C on O's site near the interface of amorphous Al2O3 on amorphous In3GaZn2O8, 5.3 Å into the amorphous In3GaZn2O8 from interface 1 by r2SCAN (remark: one site in one model; shallow levels aren't counted; includes a wider rearrangement of the stack) → stable charge across the gap of amorphous In3GaZn2O8 6 e